DFT results

Task: estimate the harmonic transition-state theory on optB88-vdW//rev-vdW-DF2 result for the reaction ScCp3* → ScCp2* + (Cp)* on Al/Sc-terminated Al3Sc(111) precovered with 2.5 CH3CH(CH2)CH3 per nm² (surface cell area 2.03 nm²) (remark: the same calculation in rev-vdW-DF2 missed its lab check on clean surfaces' barriers; the barrier may be too high, as the path starts above the reactants' lowest state; only an estimate, as no saddle converged; may be too fast, as any rise to the separated fragments isn't counted).
Answer: log10 of the forward rate constant in s⁻¹ (200 °C) 5.4, log10 of the forward rate constant in s⁻¹ (300 °C) 6.7 and log10 of the forward rate constant in s⁻¹ (400 °C) 7.5

Q: What does PBEsol on HSE06 geometries give for the aluminum vacancy neighboring nitrogen on the oxygen site in theta-Al2O3 (charge +3, spin 1/2, on the Al site with 4 O at a mean 1.77 Å and the O site with 3 Al at a mean 1.83 Å, about Cs symmetry, nucleus: N with 3 O at 1.32 to 1.34 Å, part of the defect and with the most spin)?
A: The isotropic ¹⁴N hyperfine coupling a is 111 MHz, the axial ¹⁴N hyperfine coupling b (A∥ = a + 2b) is 26.9 MHz, the quadrupole coupling eQVzz/h of ¹⁴N is -5.94 MHz and the net spin on the atom (in its Voronoi cell) is 0.439 electrons.

Task: estimate the DFT-r2SCAN result for cadmium sulfide (CdS) (#216) (under (111)[11-2] shear, all other stress components relaxed).
Answer: distance between the Cd-S neighbours that the load stretches most (at 17.5% shear strain) 2.554 Å, distance between the Cd-S neighbours that the load stretches most (at 21% shear strain) 2.558 Å, distance between the Cd-S neighbours that the load stretches most (at 24.5% shear strain) 2.562 Å, distance between the Cd-S neighbours that the load stretches most (at 28% shear strain) 2.566 Å, distance between the Cd-S neighbours that the load stretches most (at 31.5% shear strain) 2.571 Å and distance between the Cd-S neighbours that the load stretches most (at 35% shear strain) 2.577 Å

Q: What does DFT-PBEsol give for randomly placed Sn atoms on Si sites in TiSi2 (Fddd) (11.9 per 100 lattice sites, or 18% of the Si sites)?
A: The density is 5.03 g/cm³ and the volume change from the perfect crystal with as many sites (uncertain by 0.5 points or more) is 8.9 %.

Task: estimate the DFT-HSE06 result for gold on the silicon site in α-quartz SiO2 (#154) (most stable geometry for each charge state) (remark: the supercell may bias an open shell's anisotropy; depends on the cell's size; not checked against measurements).
Answer: change in formation energy at a hydrostatic volume change of -1.5% (charge 0) 89 meV, change in formation energy at a hydrostatic volume change of +1.5% (charge 0) -79 meV, change in formation energy at -2% biaxial strain in the (001) plane (charge 0) 138 meV, change in formation energy at +2% biaxial strain in the (001) plane (charge 0) -83 meV, change in formation energy at -1% strain under uniaxial stress along [100] in the most favourable orientation (charge 0) -23 meV and change in formation energy at +1% strain under uniaxial stress along [100] in the most favourable orientation (charge 0) -63 meV

Q: What does r2SCAN+rVV10 give for the band of the antisymmetric Hf-O stretch of O bonded to three Hf and Mo (mixed with the Mo-O stretch of OH bonded to Hf and Mo; the 3rd highest in wavenumber of 3 such; one mode per cell) at the reacting site after the step O-MoF5* + H2O → O-MoF4(OH)* + HF (earlier: MoF6 binds at O-H and loses F as HF) on OH-covered monoclinic HfO2(-111) (2.3 terminal OH nm⁻², 2.3 bridging OH nm⁻²) (cell area 1.3 nm²) (remark: such values missed their lab check in r2SCAN+rVV10; other bonds also changed, which the equation doesn't show; the product may have lower forms; less sure, as it couples to atoms that were held)?
A: The harmonic wavenumber is 469 cm-1 and the harmonic wavenumber with D in place of H is 465 cm-1.

Q: What does harmonic transition-state theory on rev-vdW-DF2 give for the reaction HF* → F* + H* on Al-terminated D023-ZrAl3(110) (remark: this method missed its lab check on barriers)?
A: The log10 of the forward rate constant in s⁻¹ (200 °C) is 12.6, the log10 of the forward rate constant in s⁻¹ (300 °C) is 12.5, the log10 of the forward rate constant in s⁻¹ (400 °C) is 12.4, the log10 of the backward rate constant in s⁻¹ (300 °C, per site at unit coverages) is -3.5 and the log10 of the reaction probability per collision from the gas (300 °C) is -0.1.

Q: What does r2SCAN+rVV10 give for ZnO in the flat-layer P6_3/mmc-type hexagonal structure (planarity imposed), cation sites 4.17% occupied by Sn and 4.17% vacant for charge neutrality (σ = 0, single SQS configuration, Zn44Sn2O48)?
A: The volume per cation site is 22.63 Å³ and the c/a ratio is 1.309.